First-principles data

r2SCAN predicts that a K_Ba center in Al3MnBa (Pm-3m) (1 in 8) has a density of electronic states g(E) within roughly 0.4 eV on either side of the Fermi level of 0.397 states/eV per atom.
HISS gives a (100)-oriented surface of Pt2FeTa (I4/mmm) (3.8 Å film) a net magnetic moment μ of 0.74 μB per atom.